First-principles data

melt-quenched amorphous InGaZnO₄ (quench rate 3 K/ps), O atom (bonded to 2 In and 1 Ga at 1.84 to 2.11 Å), pristine structure from quench run 3 by LAK on r2SCAN geometries (remark: such values missed their lab check; a learned potential made the glass) → quadrupole coupling C_Q of ¹⁷O 5.55 MHz